Simulation summary

## U2PtC2 in I4/mmm
GGA-PBEsol results
mean spin polarisation of a current that phonons alone scatter: -70 %
largest spin polarisation along any direction of a current that phonons alone scatter: 75 %
size of the mean spin polarisation of a current that phonons alone scatter: 70 %
phonon-limited resistivity at 300 K along the best direction: 29.21 μΩ cm

## D019 Fe3Ga in P6_3/mmc
GGA-PBEsol results
mean spin polarisation of a current that phonons alone scatter: 44 %
largest spin polarisation along any direction of a current that phonons alone scatter: 48 %
size of the mean spin polarisation of a current that phonons alone scatter: 44 %
phonon-limited resistivity at 300 K along the best direction: 28.09 μΩ cm

## Mn3Pd3Au2 in Cmmm
GGA-PBEsol results
mean spin polarisation of a current that phonons alone scatter: -3 %
largest spin polarisation along any direction of a current that phonons alone scatter: 11 %
size of the mean spin polarisation of a current that phonons alone scatter: 3 %
phonon-limited resistivity at 300 K along the best direction: 10.82 μΩ cm

## Co2MnPb in Fm-3m
GGA-PBEsol results
mean spin polarisation of a current that phonons alone scatter: 57 %
largest spin polarisation along any direction of a current that phonons alone scatter: 57 %
size of the mean spin polarisation of a current that phonons alone scatter: 57 %
phonon-limited resistivity at 300 K along the best direction: 7.65 μΩ cm

## Co5Ga in C2/m
GGA-PBEsol results
mean spin polarisation of a current that phonons alone scatter: 90 %
largest spin polarisation along any direction of a current that phonons alone scatter: 95 %
size of the mean spin polarisation of a current that phonons alone scatter: 90 %
phonon-limited resistivity at 300 K along the best direction: 5.31 μΩ cm

## Co2Ir in Cm
GGA-PBEsol results
mean spin polarisation of a current that phonons alone scatter: -26 %
largest spin polarisation along any direction of a current that phonons alone scatter: 57 %
size of the mean spin polarisation of a current that phonons alone scatter: 26 %
phonon-limited resistivity at 300 K along the best direction: 22.66 μΩ cm

## D03 triiron silicide
GGA-PBEsol results
mean spin polarisation of a current that phonons alone scatter: 11 %
largest spin polarisation along any direction of a current that phonons alone scatter: 11 %
size of the mean spin polarisation of a current that phonons alone scatter: 11 %

## Ti2NiBe3 in R-3m
GGA-PBEsol results
mean spin polarisation of a current that phonons alone scatter: -35 %
largest spin polarisation along any direction of a current that phonons alone scatter: 40 %
size of the mean spin polarisation of a current that phonons alone scatter: 35 %
phonon-limited resistivity at 300 K along the best direction: 38.84 μΩ cm

## C15 ScFe2
GGA-PBEsol results
mean spin polarisation of a current that phonons alone scatter: -37 %
largest spin polarisation along any direction of a current that phonons alone scatter: 37 %
size of the mean spin polarisation of a current that phonons alone scatter: 37 %
phonon-limited resistivity at 300 K along the best direction: 20.80 μΩ cm

## Fe10GaB3 in Fm-3m
GGA-PBEsol results
mean spin polarisation of a current that phonons alone scatter: 63 %
largest spin polarisation along any direction of a current that phonons alone scatter: 63 %
size of the mean spin polarisation of a current that phonons alone scatter: 63 %
phonon-limited resistivity at 300 K along the best direction: 120.79 μΩ cm

## TiNiSi-type MnCoSi
GGA-PBEsol results
mean spin polarisation of a current that phonons alone scatter: 72 %
largest spin polarisation along any direction of a current that phonons alone scatter: 84 %
size of the mean spin polarisation of a current that phonons alone scatter: 72 %
phonon-limited resistivity at 300 K along the best direction: 45.84 μΩ cm

## Fe9Co7 in Pm-3m
GGA-PBEsol results
mean spin polarisation of a current that phonons alone scatter: 93 %
largest spin polarisation along any direction of a current that phonons alone scatter: 93 %
size of the mean spin polarisation of a current that phonons alone scatter: 93 %
phonon-limited resistivity at 300 K along the best direction: 2.39 μΩ cm

## nickel
GGA-PBEsol results
mean spin polarisation of a current that phonons alone scatter: 74 %
largest spin polarisation along any direction of a current that phonons alone scatter: 74 %
size of the mean spin polarisation of a current that phonons alone scatter: 74 %
phonon-limited resistivity at 300 K along the best direction: 1.68 μΩ cm

## Fe3B2 in Cmmm
GGA-PBEsol results
mean spin polarisation of a current that phonons alone scatter: 58 %
largest spin polarisation along any direction of a current that phonons alone scatter: 62 %
size of the mean spin polarisation of a current that phonons alone scatter: 58 %
phonon-limited resistivity at 300 K along the best direction: 14.44 μΩ cm

## FeCo4 in I4/m
GGA-PBEsol results
mean spin polarisation of a current that phonons alone scatter: 96 %
largest spin polarisation along any direction of a current that phonons alone scatter: 96 %
size of the mean spin polarisation of a current that phonons alone scatter: 96 %
phonon-limited resistivity at 300 K along the best direction: 3.32 μΩ cm

## Fe2Co4GaSi in R-3m
GGA-PBEsol results
mean spin polarisation of a current that phonons alone scatter: 80 %
largest spin polarisation along any direction of a current that phonons alone scatter: 82 %
size of the mean spin polarisation of a current that phonons alone scatter: 80 %
phonon-limited resistivity at 300 K along the best direction: 6.15 μΩ cm

## Fe5Sn in P-3m1
GGA-PBEsol results
mean spin polarisation of a current that phonons alone scatter: 73 %
largest spin polarisation along any direction of a current that phonons alone scatter: 73 %
size of the mean spin polarisation of a current that phonons alone scatter: 73 %
phonon-limited resistivity at 300 K along the best direction: 11.34 μΩ cm

## Mn2Co5SiB2 in P4/mbm
GGA-PBEsol results
mean spin polarisation of a current that phonons alone scatter: 81 %
largest spin polarisation along any direction of a current that phonons alone scatter: 90 %
size of the mean spin polarisation of a current that phonons alone scatter: 81 %
phonon-limited resistivity at 300 K along the best direction: 49.17 μΩ cm

## MgMnPd6 in I4mm
GGA-PBEsol results
mean spin polarisation of a current that phonons alone scatter: 24 %
largest spin polarisation along any direction of a current that phonons alone scatter: 29 %
size of the mean spin polarisation of a current that phonons alone scatter: 24 %
phonon-limited resistivity at 300 K along the best direction: 16.45 μΩ cm

## Fe2CoAl in Immm
GGA-PBEsol results
mean spin polarisation of a current that phonons alone scatter: 57 %
largest spin polarisation along any direction of a current that phonons alone scatter: 83 %
size of the mean spin polarisation of a current that phonons alone scatter: 57 %
phonon-limited resistivity at 300 K along the best direction: 9.82 μΩ cm

## Fe4Ni5 in I4/mmm
GGA-PBEsol results
mean spin polarisation of a current that phonons alone scatter: 98 %
largest spin polarisation along any direction of a current that phonons alone scatter: 98 %
size of the mean spin polarisation of a current that phonons alone scatter: 98 %
phonon-limited resistivity at 300 K along the best direction: 2.64 μΩ cm

## Co4Zn in I4/m
GGA-PBEsol results
mean spin polarisation of a current that phonons alone scatter: 94 %
largest spin polarisation along any direction of a current that phonons alone scatter: 95 %
size of the mean spin polarisation of a current that phonons alone scatter: 94 %
phonon-limited resistivity at 300 K along the best direction: 4.66 μΩ cm

## D019 Fe3Ge
GGA-PBEsol results
mean spin polarisation of a current that phonons alone scatter: 55 %
largest spin polarisation along any direction of a current that phonons alone scatter: 65 %
size of the mean spin polarisation of a current that phonons alone scatter: 55 %
phonon-limited resistivity at 300 K along the best direction: 10.98 μΩ cm

## L21 Co2TiGe
GGA-PBEsol results
mean spin polarisation of a current that phonons alone scatter: 100 %
largest spin polarisation along any direction of a current that phonons alone scatter: 100 %
size of the mean spin polarisation of a current that phonons alone scatter: 100 %
phonon-limited resistivity at 300 K along the best direction: 42.03 μΩ cm

## GdZnSi in P-6m2
GGA-PBEsol results
mean spin polarisation of a current that phonons alone scatter: 48 %
largest spin polarisation along any direction of a current that phonons alone scatter: 63 %
size of the mean spin polarisation of a current that phonons alone scatter: 48 %
phonon-limited resistivity at 300 K along the best direction: 26.65 μΩ cm

## FeZn7 in Fm-3m
GGA-PBEsol results
mean spin polarisation of a current that phonons alone scatter: 63 %
largest spin polarisation along any direction of a current that phonons alone scatter: 63 %
size of the mean spin polarisation of a current that phonons alone scatter: 63 %
phonon-limited resistivity at 300 K along the best direction: 8.02 μΩ cm

## FeCo2B in Pnma
GGA-PBEsol results
mean spin polarisation of a current that phonons alone scatter: 87 %
largest spin polarisation along any direction of a current that phonons alone scatter: 91 %
size of the mean spin polarisation of a current that phonons alone scatter: 87 %
phonon-limited resistivity at 300 K along the best direction: 24.59 μΩ cm

## CoPd2 in Immm
GGA-PBEsol results
mean spin polarisation of a current that phonons alone scatter: 90 %
largest spin polarisation along any direction of a current that phonons alone scatter: 91 %
size of the mean spin polarisation of a current that phonons alone scatter: 90 %
phonon-limited resistivity at 300 K along the best direction: 2.28 μΩ cm

## Mn5B6 in Cmmm
GGA-PBEsol results
mean spin polarisation of a current that phonons alone scatter: 10 %
largest spin polarisation along any direction of a current that phonons alone scatter: 28 %
size of the mean spin polarisation of a current that phonons alone scatter: 10 %
phonon-limited resistivity at 300 K along the best direction: 31.59 μΩ cm

## Fe5Co4Ge in C2/m
GGA-PBEsol results
mean spin polarisation of a current that phonons alone scatter: 93 %
largest spin polarisation along any direction of a current that phonons alone scatter: 95 %
size of the mean spin polarisation of a current that phonons alone scatter: 93 %
phonon-limited resistivity at 300 K along the best direction: 6.95 μΩ cm

## FeCoP in Pnma
GGA-PBEsol results
mean spin polarisation of a current that phonons alone scatter: 87 %
largest spin polarisation along any direction of a current that phonons alone scatter: 94 %
size of the mean spin polarisation of a current that phonons alone scatter: 87 %
phonon-limited resistivity at 300 K along the best direction: 49.04 μΩ cm

## quaternary Heusler MnCoNiSn
GGA-PBEsol results
mean spin polarisation of a current that phonons alone scatter: 90 %
largest spin polarisation along any direction of a current that phonons alone scatter: 90 %
size of the mean spin polarisation of a current that phonons alone scatter: 90 %
phonon-limited resistivity at 300 K along the best direction: 8.50 μΩ cm